Simulation summary

SnSi5 (P21/m, no. 11), under biaxial strain of -2% in the (001) plane by GFN1-xTB (tight binding) → total energy per atom referenced to zero strain 8.691 meV per atom, ⟨σ_∥⟩ (tension positive) -2.950 GPa